- Cu3MgSc2 (space group P4/mmm): DFT-r2SCAN bulk modulus 85 GPa
- SnBaK2Te4 (space group I-42m): r2SCAN+rVV10 formation energy -1.16 eV/atom
- ordered GaSb0.75As0.25 (space group P-43m), (1 1 0) face: DFT-r2SCAN (remark: on (110), next to Ga) energy of CH4's fragments side by side in r2SCAN -0.41 eV
- MoSmO4Cl (space group C2/m): r2SCAN+rVV10 density 4.59 g/cm³, energy above competing phases -6 meV/atom
- BeCdGe2N4 (space group I-4): DFT-r2SCAN formation energy -0.30 eV/atom
- ZnCoHf (space group Imma): DFT-r2SCAN shear modulus 73 GPa, Young's modulus 185 GPa
- NaPH2 (space group C2/c): DFT-HSE06 calculated least direct gap 3.26 eV
- PrRhIn2 (space group Cmcm): DFT-r2SCAN bulk modulus 87 GPa
- SnTe5 (space group P2/m): DFT-r2SCAN volume 33.2 Å³/atom
- In2ScLi2 (space group I4/mmm): DFT-r2SCAN volume 19.8 Å³/atom
- SnZrTe4 (space group Cmc21), neutral V_{Zr} center: DFT-r2SCAN change of the net moment by a vacancy 0.00 μB
- Cs2Te2 (space group Pbam): DFT-r2SCAN bulk modulus 13 GPa
- ordered GeTe0.25Se0.75 (space group Pmn21): r2SCAN+rVV10 density 5.62 g/cm³, energy above competing phases 70 meV/atom, cohesive energy 3.48 eV/atom
- SnAg2SeS2 (space group Cmc21): DFT-r2SCAN volume 25.6 Å³/atom
- Zn3Ta2O8 (space group C2/c), (110) surface: band alignment in G0W0 (on r2SCAN's bands) ionisation energy by G0W0 8.91 eV, electron affinity by G0W0 at the most stable face 3.02 eV
- Bi3GaPd12 (space group P4/mmm): DFT-r2SCAN volume 16.6 Å³/atom